Nd2Si2O7 (space group P21/c) by DFT-r2SCAN (remark: 4f levels left out) -> energy above hull 0.0 meV/atom, density 5.55 g/cm³ [experiment: density = 5.04 g/cm³ (type G (pseudo-orthorhombic, P21/n), powder, X-ray density)]
CsCeO(AsO4) (space group C2/c) by r2SCAN shifted to the HSE06 gap -> onset of direct absorption at 1 per μm 4.08 eV, calculated onset above band gap 0.25 eV, onset of direct absorption at 10 per μm 4.24 eV, direct absorption at 589 nm 0.00 per μm, efficiency of an ideal solar cell 0.5 μm thick by direct absorption 0.0 %